Relaxed structures from a DFT study of C on B's site next to a vacancy of B in BN (P63/mmc); at the measured lattice

They can include metastable forms, forms that only their symmetry keeps from distorting, and reference structures, such as a clean host or a free molecule. Many lattices were held, and may come from another functional. Learned potentials proposed many of the starting structures, and made any amorphous part.

A supercell with the defect (46 B, 1 C and 48 N atoms, charge -2), relaxed in r2SCAN:
95
Lattice="7.512 0 6.661 -7.512 0 6.661 0 -8.6741 -6.661" pbc="T T T"
B 0.038 -7.222 -4.953
N -1.222 -7.95 -4.94
B 3.728 -7.942 -1.653
B -3.764 -7.941 -1.632
B -1.257 -7.941 -1.561
B 1.213 -7.939 -1.584
N -2.522 -7.224 -1.552
N 2.482 -7.223 -1.587
B 2.471 -5.765 -1.584
B 1.235 -3.627 -1.575
N -0.021 -2.889 -1.565
N -0.022 -7.244 -1.455
B -2.504 -5.766 -1.484
N 1.249 -5.042 -1.461
B -1.276 -3.637 -1.496
N -1.284 -5.049 -1.346
B -0.003 -5.788 -0.916
N 0.241 -5.923 0.682
B 1.275 -5.114 1.25
B 0.066 -7.223 1.272
N 1.238 -3.639 1.426
N -1.199 -7.946 1.473
N -1.305 -3.489 1.514
B -0.026 -2.879 1.508
N -3.734 -7.975 1.622
N 1.295 -7.958 1.648
N 2.535 -5.785 1.648
N 3.774 -3.615 1.64
C -2.419 -2.878 1.64
B 2.495 -2.915 1.568
N 2.52 -1.462 1.617
N 0.035 -1.426 1.638
B 1.287 -0.711 1.644
N 3.797 -7.952 1.735
N -6.227 -7.942 1.676
B -4.959 -7.217 1.667
B -2.468 -7.184 1.67
B 2.539 -7.229 1.671
B 5.044 -7.222 1.739
N -4.967 -5.769 1.682
N 5.041 -5.778 1.739
B -6.205 -5.062 1.699
B 3.777 -5.061 1.695
B 6.298 -5.057 1.719
N -3.651 -3.573 1.713
N -2.482 -1.454 1.699
B -1.213 -0.722 1.689
B -3.623 -5.106 1.778
N -2.483 -5.836 1.917
B -2.524 -5.779 4.935
B -1.27 -3.617 4.933
B 1.233 -3.614 4.947
N -2.519 -2.888 4.94
N -0.017 -2.892 4.935
B -1.275 -7.949 4.974
B 1.234 -7.949 4.973
N -2.524 -7.227 4.991
N -0.019 -7.227 4.965
N 2.486 -7.226 4.993
B -0.022 -5.779 4.953
B 2.491 -5.778 4.993
N -3.772 -5.054 4.977
N -1.268 -5.058 4.965
N 1.234 -5.059 4.956
N 3.737 -5.055 5.038
B -3.774 -3.613 4.958
B 3.738 -3.614 5.017
N -5.022 -2.885 4.971
N 2.483 -2.889 4.967
N 4.986 -2.889 5.031
B -5.024 -1.445 4.972
B -2.518 -1.443 4.96
B -0.019 -1.443 4.955
B 2.481 -1.442 4.967
B 4.986 -1.449 4.998
N -3.771 -0.719 4.976
N -1.269 -0.723 4.971
N 1.232 -0.722 4.966
N 3.735 -0.72 4.989
N 6.24 -0.722 4.998
B -1.212 -0.7 8.245
B -2.475 -2.887 8.32
B 0.052 -2.889 8.346
N -2.47 -1.446 8.288
N 0.04 -1.447 8.303
B -3.733 -0.728 8.277
B 1.286 -0.716 8.349
N 0.036 -5.777 8.362
N -1.213 -3.611 8.351
N 1.315 -3.608 8.367
B 2.581 -2.885 8.376
N 2.543 -1.441 8.381
B 3.782 -0.72 8.386
N 1.233 -0.721 11.643
B -0.021 -1.455 11.68

A supercell with the defect (46 B, 1 C and 48 N atoms, charge -2), relaxed in HSE06:
95
Lattice="7.512 0 6.661 -7.512 0 6.661 0 -8.6741 -6.661" pbc="T T T"
B 0.032 -7.222 -4.954
N -1.228 -7.949 -4.946
B 3.733 -7.943 -1.653
B -3.758 -7.942 -1.63
B -1.251 -7.942 -1.553
B 1.219 -7.941 -1.575
N -2.516 -7.225 -1.551
N 2.488 -7.224 -1.583
B 2.477 -5.765 -1.578
B 1.241 -3.627 -1.563
N -0.015 -2.89 -1.557
B -2.499 -5.766 -1.481
B -1.27 -3.637 -1.491
N -0.016 -7.246 -1.445
N 1.255 -5.043 -1.449
N -1.278 -5.05 -1.341
B 0.002 -5.788 -0.906
N 0.24 -5.923 0.681
B 1.273 -5.111 1.247
B 0.063 -7.227 1.262
N 1.232 -3.637 1.432
N -1.204 -7.948 1.464
N -1.312 -3.479 1.54
B -0.031 -2.874 1.52
N -3.741 -7.977 1.623
N 1.292 -7.959 1.634
B -2.477 -7.188 1.648
N 2.532 -5.784 1.636
N 3.769 -3.614 1.637
C -2.427 -2.872 1.648
B 2.489 -2.914 1.569
N 2.514 -1.462 1.62
N 0.03 -1.423 1.637
B 1.282 -0.709 1.645
N 3.792 -7.952 1.722
N -6.232 -7.941 1.677
B -4.965 -7.216 1.668
B 2.534 -7.229 1.657
B 5.039 -7.221 1.73
N -4.975 -5.768 1.684
N 5.036 -5.778 1.73
B -6.212 -5.061 1.701
B 3.773 -5.06 1.686
B 6.293 -5.056 1.716
N -3.656 -3.569 1.713
N -2.488 -1.453 1.695
B -1.219 -0.721 1.686
B -3.634 -5.103 1.761
N -2.495 -5.836 1.865
B -2.519 -5.779 4.932
B -0.016 -5.781 4.95
B -1.265 -3.618 4.934
N -2.513 -2.889 4.945
N -0.012 -2.893 4.94
B -1.27 -7.95 4.971
B 1.239 -7.95 4.972
N -2.519 -7.228 4.984
N -0.013 -7.228 4.962
N 2.492 -7.227 4.993
B 2.496 -5.779 4.994
N -3.767 -5.055 4.979
N -1.263 -5.059 4.957
N 1.239 -5.059 4.956
N 3.742 -5.056 5.039
B -3.768 -3.614 4.964
B 1.238 -3.615 4.951
B 3.743 -3.615 5.021
N -5.016 -2.886 4.98
N 2.488 -2.89 4.971
N 4.991 -2.89 5.035
B -5.018 -1.445 4.978
B -2.512 -1.444 4.967
B -0.014 -1.444 4.964
B 2.486 -1.443 4.973
B 4.991 -1.45 5
N -3.766 -0.719 4.98
N -1.264 -0.724 4.98
N 1.238 -0.723 4.976
N 3.74 -0.721 4.991
N 6.245 -0.723 4.998
B -1.217 -0.701 8.242
N -1.219 -3.611 8.349
B -2.481 -2.887 8.319
B 0.046 -2.889 8.345
N -2.475 -1.446 8.289
N 0.034 -1.447 8.302
B -3.74 -0.729 8.28
B 1.281 -0.717 8.342
N 0.03 -5.777 8.361
N 1.309 -3.607 8.368
B 2.577 -2.884 8.376
N 2.538 -1.441 8.377
B 3.776 -0.719 8.379
N 1.239 -0.722 11.646
B -0.016 -1.455 11.684

A supercell with the defect (46 B, 1 C and 48 N atoms, charge -2), relaxed in PBEsol:
95
Lattice="7.512 0 6.661 -7.512 0 6.661 0 -8.6741 -6.661" pbc="T T T"
B 0.049 -7.226 -4.95
N -1.211 -7.954 -4.93
B 3.717 -7.94 -1.654
B -3.776 -7.94 -1.627
B 1.202 -7.936 -1.574
N 2.471 -7.221 -1.58
B 2.459 -5.763 -1.582
B 1.222 -3.624 -1.566
N -0.033 -2.887 -1.551
B -1.269 -7.939 -1.547
N -2.534 -7.222 -1.538
B -2.516 -5.765 -1.471
N 1.234 -5.042 -1.452
B -1.287 -3.634 -1.478
N -0.033 -7.239 -1.44
N -1.294 -5.049 -1.327
B -0.014 -5.785 -0.901
N 0.247 -5.925 0.678
B 1.29 -5.115 1.238
B 0.077 -7.227 1.271
N 1.252 -3.64 1.396
N -1.188 -7.946 1.469
N -1.295 -3.498 1.466
B -0.015 -2.884 1.476
B 2.507 -2.916 1.55
N -3.719 -7.973 1.611
N 3.786 -3.616 1.632
C -2.41 -2.882 1.626
N 2.533 -1.463 1.603
N 0.047 -1.433 1.633
B 1.298 -0.714 1.637
N 1.304 -7.957 1.655
N 3.808 -7.955 1.749
N -6.214 -7.944 1.672
B -4.946 -7.218 1.659
B -2.453 -7.185 1.673
B 2.55 -7.231 1.681
N -4.95 -5.769 1.679
N 2.543 -5.786 1.65
N 5.051 -5.781 1.748
B -6.192 -5.064 1.699
B 3.788 -5.063 1.697
B 6.31 -5.059 1.723
N -3.638 -3.577 1.714
N -2.47 -1.462 1.709
B -1.202 -0.728 1.694
B 5.056 -7.225 1.752
B -3.61 -5.104 1.788
N -2.462 -5.833 1.945
B -2.536 -5.776 4.917
B -0.033 -5.777 4.947
B -3.786 -3.611 4.948
B -1.282 -3.614 4.924
B 1.221 -3.611 4.943
N -2.53 -2.886 4.928
N -0.028 -2.888 4.928
B -1.287 -7.947 4.97
B 1.222 -7.947 4.971
N -2.535 -7.225 4.981
N -0.03 -7.224 4.961
N 2.475 -7.224 4.995
B 2.48 -5.776 4.995
N -3.785 -5.052 4.965
N -1.279 -5.055 4.951
N 1.223 -5.056 4.953
N 3.727 -5.054 5.044
B 3.726 -3.612 5.022
N -5.035 -2.884 4.968
N 2.472 -2.886 4.965
N 4.975 -2.888 5.04
B -5.036 -1.443 4.97
B -2.529 -1.44 4.956
B -0.031 -1.44 4.954
B 2.469 -1.439 4.967
B 4.975 -1.447 5.002
N -3.783 -0.717 4.974
N -1.28 -0.719 4.974
N 1.221 -0.718 4.967
N 3.724 -0.718 4.989
N 6.228 -0.72 5.001
B -1.201 -0.703 8.239
B -2.464 -2.89 8.316
B 0.063 -2.892 8.348
N -2.458 -1.448 8.28
N 0.05 -1.449 8.302
B -3.721 -0.729 8.264
N 0.049 -5.78 8.364
N -1.202 -3.614 8.352
N 1.326 -3.611 8.373
B 2.593 -2.889 8.383
N 2.553 -1.444 8.392
B 1.296 -0.718 8.357
B 3.794 -0.724 8.402
N 1.221 -0.719 11.644
B -0.033 -1.452 11.686

A supercell with the defect (46 B, 1 C and 48 N atoms, charge -2), relaxed in RPBE:
95
Lattice="7.512 0 6.661 -7.512 0 6.661 0 -8.6741 -6.661" pbc="T T T"
N -1.216 -7.952 -4.931
B 0.044 -7.224 -4.947
B 3.722 -7.941 -1.657
B -3.771 -7.941 -1.635
B -1.264 -7.94 -1.561
B 1.207 -7.938 -1.588
N -2.529 -7.224 -1.55
N 2.476 -7.223 -1.588
B 2.464 -5.765 -1.587
B 1.227 -3.627 -1.583
N -0.028 -2.889 -1.577
N -0.028 -7.24 -1.455
B -2.512 -5.766 -1.487
N 1.238 -5.044 -1.466
B -1.282 -3.636 -1.503
N -1.29 -5.05 -1.341
B -0.009 -5.787 -0.911
N 0.238 -5.919 0.685
B 0.071 -7.22 1.287
B 1.28 -5.114 1.257
N 1.246 -3.64 1.422
N -1.193 -7.94 1.49
N -1.296 -3.51 1.496
B -0.02 -2.885 1.501
N -3.723 -7.969 1.622
N 3.781 -3.614 1.649
C -2.411 -2.886 1.637
B 2.502 -2.915 1.569
N 2.528 -1.462 1.616
N 0.042 -1.432 1.642
B 1.293 -0.713 1.645
N 1.298 -7.954 1.673
N -6.219 -7.943 1.676
B -4.951 -7.217 1.666
B -2.458 -7.178 1.702
B 2.544 -7.229 1.695
N -4.953 -5.769 1.681
N 2.535 -5.784 1.675
B -6.195 -5.063 1.7
B 3.781 -5.061 1.715
B 6.305 -5.057 1.732
N -3.644 -3.58 1.72
N -2.474 -1.46 1.703
B -1.207 -0.726 1.695
N 3.803 -7.954 1.751
B 5.051 -7.223 1.755
N 5.046 -5.779 1.76
B -3.611 -5.108 1.808
N -2.461 -5.829 1.996
B -2.531 -5.778 4.921
B -0.028 -5.779 4.936
N 1.228 -5.058 4.934
B -1.276 -3.616 4.922
B 1.226 -3.613 4.928
N -2.525 -2.888 4.933
N -0.023 -2.89 4.918
N 2.477 -2.888 4.948
B -0.026 -1.441 4.941
B -1.282 -7.948 4.965
B 1.227 -7.949 4.96
N -2.53 -7.227 4.988
N -0.025 -7.226 4.95
N 2.48 -7.225 4.985
B 2.484 -5.778 4.979
N -3.78 -5.054 4.972
N -1.274 -5.057 4.953
N 3.731 -5.055 5.027
B -3.781 -3.613 4.951
B 3.731 -3.614 5.002
N -5.03 -2.886 4.958
N 4.98 -2.89 5.015
B -5.031 -1.445 4.963
B -2.524 -1.442 4.954
B 2.474 -1.44 4.952
B 4.98 -1.449 4.985
N -3.778 -0.718 4.971
N -1.275 -0.721 4.963
N 1.226 -0.719 4.951
N 3.729 -0.719 4.979
N 6.233 -0.721 4.988
B -2.469 -2.887 8.328
B 0.058 -2.889 8.35
N -2.463 -1.445 8.293
N 0.045 -1.447 8.305
B -3.725 -0.725 8.277
B -1.206 -0.698 8.253
N 0.044 -5.778 8.37
N -1.207 -3.612 8.36
N 1.321 -3.609 8.37
B 2.589 -2.888 8.379
N 2.549 -1.443 8.384
B 1.291 -0.716 8.36
B 3.79 -0.723 8.395
N 1.226 -0.721 11.633
B -0.028 -1.454 11.668
